Simulation summary

| compound | system | theory | remark | result |
|---|---|---|---|---|
| tmm adsorbed on Al-terminated Ni2Al3(10-11) | tmm: trimethylenemethane | rev-vdW-DF2 | - | minimum adsorbate–surface C–Al distance 2.13 Å; longest C-C bond length in the adsorbate 1.45 Å |
| In-Ga-Zn oxide (amorphous, 2:3:1 metal atomic ratio) | O atom (bonded to 1 In, 1 Ga and 1 Zn; 3.59 Å from the defect) at an O vacancy holding one H (charge +1; as H on metal; the missing O was bonded to 2 In and 1 Ga; nearest metals Ga at 1.9 Å, In at 1.9 Å, In at 2.5 Å, Ga at 2.9 Å and Zn at 3.0 Å) | r2SCAN meta-GGA | such values missed their lab check; a learned potential made the glass | NQCC C_Q for ¹⁷O -5.13 MHz; η_Q 0.78 |